DFT results

HISS run on ScZrGe in P4/nmm, (001) surface, 22.5 Å film finished: near-Fermi-level density of states (DOS, window half-width ≈ 0.2 eV) = 0.316 states/eV per atom
GGA-PBEsol run on Ca4Sr3Zn in No. 123 finished: near-Fermi-level density of states (DOS, window half-width ≈ 0.2 eV) = 1.147 states/eV per atom, Voigt–Reuss–Hill shear modulus = 9.32 GPa, Young's modulus (Voigt–Reuss–Hill average) = 23.77 GPa, C11 = 34.23 GPa, C12 = 5.95 GPa, C13 = 13.44 GPa
rVV10 run on Hf2SiAsTe2 in P-4m2, sheet, 2 layers finished: near-Fermi-level density of states (DOS, window half-width ≈ 0.2 eV) = 0.231 states/eV per atom
LDA run on L12-ordered Fe3Pt(3 1 1) surface, film 6.6 angstroms in thickness finished: near-Fermi-level density of states (DOS, window half-width ≈ 0.2 eV) = 1.204 states/eV per atom, electron spin polarization in an energy window around E_F = -67.97 %, largest single-site spin moment (m_max) = 2.875 μ_B
GGA-PBEsol run on Mn3P(0 0 1) surface in No. 63, film 3.4 angstroms in thickness (remark: not the ground state) finished: near-Fermi-level density of states (DOS, window half-width ≈ 0.2 eV) = 0.940 states/eV per atom, electron spin polarization in an energy window around E_F = -16.95 %, largest single-site spin moment (m_max) = 3.122 μ_B
PBEsol+SOC run on NbW(1 1 1) surface in No. 227, film 14.8 angstroms in thickness finished: near-Fermi-level density of states (DOS, window half-width ≈ 0.2 eV) = 0.796 states/eV per atom
r²SCAN run on As2CoLa in No. 129 finished: near-Fermi-level density of states (DOS, window half-width ≈ 0.2 eV) = 0.581 states/eV per atom, electron spin polarization in an energy window around E_F = 15.24 %, largest single-site spin moment (m_max) = 0.830 μ_B
GGA-PBEsol run on BPt, film, in (100) orientation,, around 8 angstroms thick, outermost platinum swapped out for cobalt finished: near-Fermi-level density of states (DOS, window half-width ≈ 0.2 eV) = 0.577 states/eV per atom, electron spin polarization in an energy window around E_F = -37.36 %, largest single-site spin moment (m_max) = 1.165 μ_B
LDA run on Ga3Bi in P63/mmc, (0001) surface, 9.2 Å film (remark: doubtful) finished: near-Fermi-level density of states (DOS, window half-width ≈ 0.2 eV) = 0.403 states/eV per atom
HSEsol+SOC run on GaIn2Mg6(10-10) surface in No. 189, film 6.9 angstroms in thickness (remark: doubtful: the k-mesh, or the interpolation on it, may be too coarse) finished: near-Fermi-level density of states (DOS, window half-width ≈ 0.2 eV) = 0.178 states/eV per atom
TM run on MoNbS3Se in No. 6, two-dimensional structure, 2 layers thick finished: near-Fermi-level density of states (DOS, window half-width ≈ 0.2 eV) = 0.558 states/eV per atom
optB88-vdW run on Ag5Zr3, film, in (110) orientation,, around 7 angstroms thick, outermost silver swapped out for gold finished: near-Fermi-level density of states (DOS, window half-width ≈ 0.2 eV) = 0.671 states/eV per atom
r²SCAN run on Ag2InY3(1 0 1) surface in No. 123, film 13.7 angstroms in thickness finished: near-Fermi-level density of states (DOS, window half-width ≈ 0.2 eV) = 0.756 states/eV per atom
GGA-PBEsol run on Pt2Si2Zn(1 1 0) surface in No. 12, film 4.1 angstroms in thickness finished: near-Fermi-level density of states (DOS, window half-width ≈ 0.2 eV) = 0.490 states/eV per atom
HSE06 run on Ca5Pd2(0 0 1) surface in No. 15, film 7.6 angstroms in thickness finished: near-Fermi-level density of states (DOS, window half-width ≈ 0.2 eV) = 0.484 states/eV per atom
r²SCAN run on Ti4AuC2Sb in P-6m2, (11-20) surface, 6.2 Å film finished: near-Fermi-level density of states (DOS, window half-width ≈ 0.2 eV) = 0.659 states/eV per atom
r²SCAN run on V3CrAl2C2 in P3m1 finished: near-Fermi-level density of states (DOS, window half-width ≈ 0.2 eV) = 0.572 states/eV per atom
optB88-vdW run on InMg2N in No. 166 finished: near-Fermi-level density of states (DOS, window half-width ≈ 0.2 eV) = 0.267 states/eV per atom
r²SCAN+D3(BJ)+SOC run on AuPd4Sn(1 1 0) surface in No. 12, film 10.7 angstroms in thickness finished: near-Fermi-level density of states (DOS, window half-width ≈ 0.2 eV) = 0.409 states/eV per atom
N12 run on AlGa2Ta, film, in (100) orientation,, ~11 Å thick ({110} of the parent tetragonal lattice) finished: near-Fermi-level density of states (DOS, window half-width ≈ 0.2 eV) = 0.403 states/eV per atom
HISS run on AlNi2P(0 0 1) surface in No. 14, film 7.8 angstroms in thickness finished: near-Fermi-level density of states (DOS, window half-width ≈ 0.2 eV) = 0.390 states/eV per atom
HSE12s run on BPt2Rh(1 0 0) surface in No. 59, film 6.9 angstroms in thickness finished: near-Fermi-level density of states (DOS, window half-width ≈ 0.2 eV) = 0.528 states/eV per atom
SOGGA run on AlIn2Sb3(1 0 0) surface in No. 59, film 10.0 angstroms in thickness finished: near-Fermi-level density of states (DOS, window half-width ≈ 0.2 eV) = 0.355 states/eV per atom
GGA-PBEsol run on Ag3Al2Cu2 in No. 160 finished: near-Fermi-level density of states (DOS, window half-width ≈ 0.2 eV) = 0.290 states/eV per atom